Simulation summary

* hexagonal lanthana (P-3m1), C(La) defect, spin magnetic moments of 2 and 1 μB in charge states +3 and +2, respectively: HISS (remark: the same atoms are lower as another defect; such values missed their lab check) vertical emission energy if radiative (electron capture at charge +3) 3.56 eV
* wurtzite aluminum nitride (P6_3mc), V(Al)-Ca(Al) associate, M_tot = 1 μ_B at q = -1, M_tot = 2 μ_B at q = -2, metastable state at q = -2: DFT-HSE06 (remark: a lower electronic state was found; the pair isn't bound at some charges; such energies were too low in their lab check) vertical emission energy if radiative (electron capture at charge -1) 0.20 eV, vertical photoionization energy (electron release from charge -2) 2.65 eV, vertical emission energy if radiative (hole capture at charge -2) 2.94 eV, vertical photoionization energy (hole release from charge -1) 5.39 eV
* beta-silicon nitride, V(N)-Ti(Si) associate, N site with 3 Si ligands, mean bond length 1.74 Å, net spin moment 0 μB when the charge is -1 and 1 μB when it is -2, metastable geometry at charge -1: DFT-HSE06 (remark: such energies were too low in their lab check) vertical emission energy if radiative (electron capture at charge -1) 1.41 eV, vertical photoionization energy (electron release from charge -2) 2.62 eV, vertical emission energy if radiative (hole capture at charge -2) 3.14 eV, vertical photoionization energy (hole release from charge -1) 4.36 eV
* rutile titania (P4_2/mnm), Mo(Ti) defect, M_tot = 2 μ_B at q = 0, M_tot = 3 μ_B at q = -1, metastable state at q = 0: HISS (remark: depends on the cell's size; such values missed their lab check) vertical emission energy if radiative (electron capture at charge 0) 0.07 eV, vertical photoionization energy (electron release from charge -1) 1.82 eV
* monoclinic hafnia (P2_1/c), Al(Hf)-Al(Hf) associate, M_tot = 1 μ_B at q = -1, M_tot = 0 μ_B at q = -2, metastable state at q = -2: DFT-HSE06 (remark: one charge is never the lowest (negative U); such energies were too low in their lab check) vertical emission energy if radiative (electron capture at charge -1) 2.51 eV
* BN (F-43m), vanadium (V, which isn't a vacancy) on B's site, net spin 2 μB at charge 0 and 3 μB at charge -1: HISS (remark: such values missed their lab check) vertical emission energy if radiative (electron capture at charge 0) 0.18 eV, vertical photoionization energy (electron release from charge -1) 1.31 eV, vertical emission energy if radiative (hole capture at charge -1) 5.34 eV, vertical photoionization energy (hole release from charge 0) 6.47 eV
* α-gallium(III) nitride, F(i)-V(Ga) associate, spin magnetic moments of 1 and 0 μB in charge states -1 and -2, respectively: DD-r2SCAN (remark: such values missed their lab check) vertical emission energy if radiative (electron capture at charge -1) 0.72 eV, vertical photoionization energy (electron release from charge -2) 2.06 eV, vertical emission energy if radiative (hole capture at charge -2) 1.63 eV, vertical photoionization energy (hole release from charge -1) 2.97 eV
* C (Fd-3m), Co on C's site, net spin 1 μB at charge 0 and 2 μB at charge -1: DFT-HSE06 (remark: such energies were too low in their lab check) vertical emission energy if radiative (electron capture at charge 0) 1.80 eV, vertical photoionization energy (electron release from charge -1) 2.26 eV, vertical emission energy if radiative (hole capture at charge -1) 3.03 eV, vertical photoionization energy (hole release from charge 0) 3.49 eV